| Crystal | Symmetry | Functional | Result |
|---|---|---|---|
| YGaN2 | R-3m | r2SCAN0 | mean atomic volume 12 Å³ per atom |
| TlHBr2 | I4/mcm | HSEsol | calculated lowest direct bandgap 3.312 eV; hole effective mass mh* harmonically averaged over directions 0.592 m_e |